First-principles data

With r2SCAN+rVV10, we obtain for Bi3AuS5 [C2/m] a hydrostatic pressure coefficient of the energy gap of -43.4 meV/GPa, a calculated slope of Eg versus the natural logarithm of volume of 1.99 eV, a calculated volume deformation potential of the minimum direct band gap of 1.99 eV and a bulk modulus B of 45.8 GPa.
With r2SCAN+U, we obtain for BiFeVO5 [P-1] a hydrostatic pressure coefficient of the energy gap of -42.8 meV/GPa, a calculated slope of Eg versus the natural logarithm of volume of 2.36 eV, a calculated volume deformation potential of the minimum direct band gap of 1.65 eV, a d(log moment)/d(log volume) of 0.02 and a bulk modulus B of 55.2 GPa.
Calculations on NH4VO2(SO4)·3H2O [P2_1] with r2SCAN+rVV10 yield a hydrostatic pressure coefficient of the energy gap of -15.5 meV/GPa, a calculated slope of Eg versus the natural logarithm of volume of 0.52 eV, a calculated volume deformation potential of the minimum direct band gap of 0.49 eV and a bulk modulus B of 33.6 GPa.
With r2SCAN+rVV10, we obtain for BaSnSeS [P6_3mc] a hydrostatic pressure coefficient of the energy gap of -117 meV/GPa, a calculated slope of Eg versus the natural logarithm of volume of 4.04 eV, a calculated volume deformation potential of the minimum direct band gap of 2.15 eV and a bulk modulus B of 34.4 GPa.
Calculations on NbS2Br2 [P-1] with r2SCAN+rVV10 yield a hydrostatic pressure coefficient of the energy gap of -46.3 meV/GPa, a calculated slope of Eg versus the natural logarithm of volume of 1.00 eV, a calculated volume deformation potential of the minimum direct band gap of 0.83 eV and a bulk modulus B of 21.7 GPa.
Calculations on CaLaAuTe3 [Cmcm] with r2SCAN+rVV10 yield a hydrostatic pressure coefficient of the energy gap of -29.7 meV/GPa, a calculated slope of Eg versus the natural logarithm of volume of 1.25 eV, a calculated volume deformation potential of the minimum direct band gap of 0.45 eV and a bulk modulus B of 41.9 GPa.
Calculations on cubic potassium cadmium fluoride with r2SCAN yield a hydrostatic pressure coefficient of the energy gap of 6.7 meV/GPa, a calculated slope of Eg versus the natural logarithm of volume of -0.44 eV, a calculated volume deformation potential of the minimum direct band gap of -6.79 eV and a bulk modulus B of 65.8 GPa.
Calculations on EuGeF6 [Fm-3m] with r2SCAN yield a hydrostatic pressure coefficient of the energy gap of -50.8 meV/GPa, a calculated slope of Eg versus the natural logarithm of volume of 2.91 eV, a calculated volume deformation potential of the minimum direct band gap of 2.90 eV, a d(log moment)/d(log volume) of 0.00 and a bulk modulus B of 57.3 GPa.